isolated Al2O3(001) slab of 6 cation layers built from the θ phase (C2/m), indexing cell 11.8 × 2.9 × 5.6 Å, surface cell 2×1, HF coverage per face: 3 per 34 Å² by r²SCAN+rVV10 (remark: not checked against measurements; some molecules are loosely bound and turn easily; sensitive to the arrangement of H) => unsigned vacuum potential jump ΔV_vac between opposite faces 0.01 eV, Δ(E_vac − E_VBM) relative to the bare film (bulk VBM, mean of the two faces) 0.36 eV